Calculated properties

GeSb2S2Te2 in R3m, +2.4% shear strain between [11-20] and [0001] | r2SCAN+rVV10 | ΔE vs. the undeformed cell 1.054 meV atom⁻¹ | shear stress component 0.509 GPa